DFT results

Q: What does r2SCAN+D3(BJ) give for Pb$_2$Ca$_2$IBr$_7$ (Cm)?
A: The average distance from the Pb site to its 6 nearest neighbors is 3.051 angstrom.

Q: What does DFT-r2SCAN give for PbSn$_2$ZnTe$_4$ (C2/m)?
A: The average distance from the Pb site to its 6 nearest neighbors is 3.209 angstrom.

Q: What does DFT-r2SCAN give for Pb$_2$BiSbSe$_5$ (Cm)?
A: The average distance from the Pb site to its 6 nearest neighbors is 3.066 angstrom.

Q: What does DFT-r2SCAN give for PbSiO4 (P2/c)?
A: The average distance from the Pb site to its 6 nearest neighbors is 2.196 angstrom.

Q: What does DFT-r2SCAN give for Pb$_4$P$_2$IBr (P2/m)?
A: The average distance from the Pb site to its 6 nearest neighbors is 3.159 angstrom.

Q: What does DFT-r2SCAN give for Y$_5$Pb$_2$O$_{12}$ (C2/m)?
A: The average distance from the Pb site to its 6 nearest neighbors is 2.139 angstrom.

Q: What does DFT-r2SCAN give for SnPbSi$_2$O$_8$ (C2/m)?
A: The average distance from the Pb site to its 6 nearest neighbors is 2.125 angstrom.

Task: estimate the DFT-HSE06 result for MgPb$_3$S$_4$ (C2/m).
Answer: average distance from the Pb site to its 6 nearest neighbors 2.979 angstrom